At the optPBE-vdW level, a (110) slab of tetragonal Ni3AuZn2 (P4/mmm) (4.0 Å thin film) shows a work function φ of 4.9 eV.